Calculated properties

When a bilayer of MoSiGeN4 (N-Si-N-Mo-N-Ge-N from the bottom) on MoSiGeN4 (N-Ge-N-Mo-N-Si-N from the bottom) in AbBcBbA AcCbCcA stacking (anion positions in capital letters, lowest atomic plane first) is calculated with HSE06-D3(BJ) on r2SCAN+rVV10 geometries (remark: not checked against measurements; sensitive to the layer spacing, which this method didn't relax), the relative stacking energy, referenced to AbBcBbA BaAcAaB is 127.03 meV per unit cell. When the Fe_i defect in cubic boron nitride (net charge -1, 1 unpaired e⁻, 1E20 defects/cc, temperature 300 K, relaxation-time approx., free-carrier scattering omitted) is calculated with HSE06 (partly with r2SCAN force constants) + T-matrix and Boltzmann transport (remark: the same calculation in r2SCAN missed its lab check on dopants that give free carriers; the defect's scattering is probably a little low; leaves out scattering by the defect's spin or reorientation; may not be converged in the phonon mesh; from a small supercell, whose images affect the defect strongly), the phonon frequency at 50% thermal conductivity accumulation is 6.1 THz and the phonon mean free path at 50% cumulative thermal conductivity is 190 nm. We ran PBEsol on HSE06 geometries on Sn on Si's site next to interstitial Co in diamond cubic Si in Fd-3m (charge +1, spin 1, about C2v symmetry, nucleus: Sn with 4 Si at 2.52 to 2.57 Å and 1 Co at 2.85 Å, part of the defect, 2.85 Å from the atom with the most spin) and found that its spin density integrated over the atom's Voronoi cell is 0.005 electrons. We ran ωB97M-V//ωB97X-D3(BJ) on gaseous Fe(CO)3(NH3) (name: amminetricarbonyliron) (remark: not checked against measurements; unsure, as CCSD(T) disagrees; spin-contaminated) and found that its adiabatic electron affinity Eea is 0.44 eV. We ran ωB97M-V/SMD//B3LYP-D4 with no outer waters on aqueous [Cu(C6H8N3O2)(H2O)4]⁺ (octahedral, doublet, ligand bound by 1 amine N and 1 ring N, protonated at ring N; ligand, in any protonation state: L-histidinate) and found that its Wiberg bond order of the Cu–N(ring) bond is 0.27, its Wiberg index of the copper–amine nitrogen bond is 0.26, its minimum copper–water Wiberg bond index is 0.06 and its maximum Cu–OH₂ Wiberg bond index is 0.15. We ran r²SCAN on Sr-Hf co-doped wurtzite AlN with 12.5% Sr and 12.5% Hf on the cation sites (σ = 0, Al36Sr6Hf6N48 SQS (one configuration), lowest path found for P reversal of 48 f.u., no constraint on the path) (remark: not checked against measurements) and found that its polarisation switching barrier is 41.2 meV per formula unit. When a Sb atom (in C8H24GeO2SbSi2; bonded to Ge and 2 Si) of the adsorbed product of the step O-Ge(OMe)3* + Sb(SiMe3)3 → O-Ge(OMe)2(Sb(SiMe3)2)* + SiMe3(OMe) (earlier: Ge(OMe)4 binds at O-H and loses OMe as MeOH) on α-cristobalite SiO2(101) with 4.9 single silanols per nm² (coverage 0.61 per nm²) is calculated with HSE06 ΔSCF on r2SCAN+rVV10 geometries (remark: its lab check passed, but had no case like this; its calibration, in a metal, may not carry over; the product may have lower forms; less sure, as electrons probably drifted into a level that the hole pulls down), the Sb 3d5/2 core-level binding energy (CLBE, from the surface's pre-adsorption vacuum level, aligned to one measured peak) is 534.08 eV. We ran ωB97M-V/SMD//B3LYP-D4 on the second activated complex formed as HF splits the silicon–germanium bond of Si(OH)2F-GeH3 (a cluster mimicking SiGe) in aqueous solution (3 further explicit waters, etchant at 1 mol/L, associative path; at this point: Si-Ge breaks) and found that its Wiberg bond order between the central Si and the leaving Ge is 0.20, its net atomic charge of the silicon centre from intrinsic atomic orbitals is 2.00 e and its partial charge on the leaving germanium from intrinsic atomic orbital analysis is -0.37 e. When the reaction (CH3)2NNH2* → CH3N(CH2)NH2* + H* on Ir(111) precovered with 7.8 NH per nm² (1.03 nm² cell) is calculated with optB88-vdW//rev-vdW-DF2 (remark: the same calculation in rev-vdW-DF2 missed its lab check on clean surfaces' barriers; the layer has a lower arrangement that the search missed; it binds differently on the clean surface), the difference in gas-referenced transition-state energy between the covered and clean surfaces (covered − clean) is 1.71 eV. When an H atom (of a hydroxyl; nearest O at 0.972 and 2.14 Å; its O has Zn at 1.95 Å (which has 4 O), In at 2.26 Å (5 O), In at 2.47 Å (7 O)) at interstitial H (charge -1; as a hydroxyl; nearest metals Zn at 2.6 Å, In at 2.8 Å, Ga at 2.8 Å, In at 2.8 Å and Zn at 2.9 Å) in a-InGaZnO (In:Ga:Zn = 3:1:2) is calculated with HSE06 on r2SCAN geometries (remark: such values missed their lab check, which had only other elements; a learned potential made the glass; it may ionize in a larger cell; metals trap two of the electrons, and in HSE06 such forms are almost never as stable as charge +1), the ²H C_Q is 0.276 MHz and the ηQ is 0.02. We ran PBE0-D3(BJ)/SMD//B3LYP-D4 on the aqueous cleavage of the Ge-Ge bond of GeH-Ge at a corner of a ten-atom cage cut from germanium and capped with H, as on a (111) face (a cluster model of germanium) by HF (3 additional explicit water molecules, 1 M etchant, dissociative pathway) (remark: this method missed its lab check; ωB97M-V's barriers for Ge and SiGe are far above those from measured etch rates) and found that its activation free energy at 25 °C (largest rise from the reactants or any earlier minimum) is 178.4 kJ mol⁻¹ and its log10 of the Eyring rate constant per bond (s⁻¹) at 25 °C and 1 M etchant is -18.5. We ran r²SCAN on a Zn atom (bonded to 4 O; to 3 O without the defect; 3.91 Å from the defect) at an O vacancy holding two H (charge 0; as two H on metals; the missing O was bonded to 1 Ga and 3 Zn; nearest metals Zn at 1.6 Å, Ga at 2.0 Å, Zn at 2.2 Å, Zn at 2.3 Å and Ga at 3.3 Å) in amorphous Ga-Zn oxide (Ga:Zn = 1:5) (remark: not checked against measurements; a learned potential made the glass; with the core hole its sign may differ) and found that its initial-state contribution to the Zn 1s binding energy shift from the average over Zn atoms in the defect-free film is 0.56 eV and its initial-state Zn 1s core-level shift (CLS) from the same atom's binding energy in the pristine structure is -0.12 eV. We ran r2SCAN+rVV10 on the Co monomer on Cu(111) with a quarter of the first-layer atoms replaced by Zr (remark: this method missed its lab check on metal adatoms; the adatom is metastable, as it's lower once it enters or rearranges the surface; functionals disagree on its spin; the added element's arrangement is assumed) and found that its energy of adsorption from the free atom (negative for stable adsorption) is -3.622 eV. We ran ωB97M-V/C-PCM//B3LYP-D4 on the aqueous oxidation of the Si-Si bond of SiH(OSiH3)(SiH3)-SiH3 (a cluster model of silicon's native oxide) by H2SO5 (3 extra explicit H2O, preassociated etchant at 1 mol/L, multistep oxidation) (remark: this method missed its lab check; the change with temperature is unreliable) and found that its lg(k/s⁻¹) per bond from Eyring theory at 80 °C and c(preassociated etchant) = 1 mol/L is -4.8 and its lg(k/s⁻¹) per bond from Eyring theory at 130 °C and c(preassociated etchant) = 1 mol/L is -3.8. When the In(OH)2(H2O)-AsH2 cluster model of InAs at the third transition state of indium–arsenic bond scission by HF2⁻ in water (3 further explicit waters, etchant at 1 mol/L, a path on which the metal first binds the new group; at this point: In-F forms) is calculated with ωB97M-V/SMD//B3LYP-D4, the Wiberg bond order of the In–F bond being formed is 0.08. We ran r²SCAN on a Ga atom (bonded to 4 O; 3.49 Å from the defect) at an O vacancy holding one H (charge -1; as H on metal; the missing O was bonded to 3 Ga; nearest metals Ga at 1.6 Å, Ga at 1.7 Å, Ga at 2.2 Å, Zn at 3.3 Å and Ga at 3.5 Å) in amorphous Ga-Zn-O with Ga:Zn = 2:1 (remark: not checked against measurements; a learned potential made the glass; metals trap two of the electrons; without the cell's charged background, about 0.2 eV higher per unit of positive charge; with the core hole its sign may differ) and found that its initial-state contribution to the Ga 1s binding energy shift from the average over Ga atoms in the defect-free film is 0.06 eV and its initial-state Ga 1s core-level shift (CLS) from the same atom's binding energy in the pristine structure is -0.07 eV.